Sn2SSeTe2 (space group #156), Bi_Te (site 1 of 2), substitution level 1/8 | r2SCAN+rVV10 (remark: doubtful: it includes the strain energy of another functional's geometry) | substitution energy 0.2 eV
rutile magnesium difluoride, O_F, substitution level 1/16 | r²SCAN | substitution energy 4.0 eV
Ba2TiTaO6 (space group #65), F_O (next to 2 Ti), substitution level 1/18 | PBEsol | substitution energy 0.0 eV
ordered MgS0.5Se0.5 (space group #119), N_S, substitution level 1/8 | PET-OMat-S (machine-learned potential) | substitution energy 2.8 eV
Ag2InGaTe4 (space group #82), Sn_Ga, substitution level 1/4 | LDA (remark: doubtful) | substitution energy 0.9 eV
ordered In0.5Ga0.5Se, Hg_In in a sheet, substitution level 1/8 | PBEsol | substitution energy 1.2 eV
tungsten(IV) sulfide (space group #194), P_S, substitution level 1/16 | PBEsol (remark: doubtful: it includes the strain energy of another functional's geometry) | substitution energy 1.8 eV
ordered Ta0.5Nb0.5Al3 (space group #123), W_Nb, substitution level 1/4 | PET-OMat-S (machine-learned potential) | substitution energy 1.1 eV
ordered Ta0.5Nb0.5N (space group #44), Hf_Ta, substitution level 1/9 | SevenNet-l3i5 (machine-learned potential) | substitution energy -0.8 eV
Sn2SiGe3 (space group #156), Al_Sn (next to 4 Sn), substitution level 1/12 | revPBE (remark: doubtful: it includes the strain energy of another functional's geometry) | substitution energy -0.3 eV
CuAl2S4, Zn_Al (4-fold site) in a sheet, substitution level 1/8 | PBEsol | substitution energy -0.3 eV
columbium (space group #139), Zr_Nb, (001)-oriented, in-plane biaxial strain of +1.5%, 1 of 32 sites doped | r2SCAN+SOC (remark: doubtful: it includes the strain energy of another functional's geometry) | substitution energy 0.4 eV